DFT results

DFT-r2SCAN predicts that beta-CuI (P6$_{3}$mc) has a theoretical minimum direct energy gap of 1.72 eV. Experimentally, CuI (γ, F-43m) has a band gap of 3.1 eV (direct).

DFT-r2SCAN predicts that an Ag$_{2}$NbSbO$_{6}$(110) slab (C2/m) has a surface energy per unit area of 0.7 J/m².

DFT-r2SCAN predicts that Li$_{12}$Hf$_{5}$Ni$_{2}$Cu$_{25}$ (Amm2) has a theoretical energy gap of 0.0 eV.

DFT-r2SCAN predicts that WBe$_{2}$C$_{2}$ (P6$_{3}$/mmc) has a magnetization M of 0.0 Bohr magnetons per atom.

DFT-r2SCAN predicts that Pd (Cmcm) (no spin) has a formation energy from the elements of 0.0 eV atom⁻¹.

r²SCAN+rVV10 gives Mn2InCrS6 (C2/c) an atomic volume of 20 Å³ per atom.

DFT-r2SCAN gives SrOs$_{2}$O$_{6}$ (P-31m) an atomic volume of 14 Å³ per atom.

DFT-r2SCAN predicts that SrSc2SiO6 (P-1) has an atomic volume of 13 Å³ per atom.

r²SCAN+rVV10 gives Bi$_{3}$O$_{4}$ (C2/c) a theoretical energy gap of 1.7 eV.

PBEsol+DMFT at 600 K with a fixed double counting, paramagnetic predicts that W$_{2}$Mo$_{2}$Fe$_{3}$ (P6/mmm) has a charge gap of the paramagnetic DMFT solution of 0.0 eV, a ratio of the DMFT effective mass to the band mass of 1.90, a DMFT-calculated electronic heat capacity coefficient per f.u. of 55.5 mJ/(mol K²), a largest DMFT instantaneous on-site magnetic moment (z component) of 1.95 Bohr magnetons and a largest PM-state long-lived site magnetic moment along one axis calculated with DMFT of 0.73 Bohr magnetons.

DFT-r2SCAN gives Co2Ga (I4/mmm) a modulus of rigidity (G) of 64 GPa and a Young's modulus of elasticity of 170 GPa.

DFT-PBEsol predicts that LiCo$_{3}$C (Pm-3m) has a maximum local moment m$_{max}$ of 0.67 Bohr magnetons, a μ$_{0M}$ of 0.46 T, a spin polarization ratio at the Fermi energy (absolute value) of 86 % and an E(lowest non-FM order) − E(FM) of 27 meV per magnetic atom.

r²SCAN+rVV10 predicts that TiMn$_{3}$RuP$_{4}$ (Pnma) has an atomic volume of 14 Å³ per atom.

DFT-r2SCAN predicts that InTa3N6 (Pbca) has a formation energy from the elements of -0.8 eV atom⁻¹.

r²SCAN+rVV10 predicts that FrCuTe3Se (No. 19) has an atomic volume of 34 Å³ per atom.

r²SCAN+U predicts that CuCoF3 (P-1) has an atomic volume of 12 Å³ per atom.

r²SCAN+U+rVV10 gives Fe$_{2}$O$_{3}$ (C2/m) a theoretical minimum direct energy gap of 1.83 eV. In the lab, Fe2O3 (corundum, R-3c) shows a smallest direct gap of 2.58 eV (photoelectrochemical spectral response).

r²SCAN+rVV10 predicts that WMoO$_{5}$ (Pc) has an atomic volume of 12 Å³ per atom.

DFT-r2SCAN predicts that Cr$_{2}$Cu$_{5}$Ga$_{3}$ (C2/m) has a maximum local moment m$_{max}$ of 2.67 Bohr magnetons, a μ$_{0M}$ of 0.01 T and a spin polarization ratio at the Fermi energy (absolute value) of 6 %.

r²SCAN+rVV10 predicts that RuO(NO$_{3}$)$_{2}$ (P2$_{1}$/c) has a density of 3.27 g/cm3, a signed distance to the hull of all other phases (positive above) of -7 meV/atom and a cohesive energy (E$_{coh}$) of 4.15 eV atom⁻¹.

DFT-r2SCAN gives the (0001) surface of SrBeSi (P63/mmc) a work function φ of 1.9 eV.

DFT-r2SCAN predicts that CaVO3F (Pcca) has a density of 3.54 g/cm3, a signed distance to the hull of all other phases (positive above) of 83 meV/atom and a cohesive energy (E$_{coh}$) of 5.78 eV atom⁻¹.

r²SCAN+U gives Ni$_{3}$IrO$_{5}$ (Pmn2$_{1}$) an atomic volume of 10 Å³ per atom.

DFT-r2SCAN predicts that Ta$_{2}$Au$_{2}$Ge (P1) has a formation energy from the elements of -0.2 eV atom⁻¹.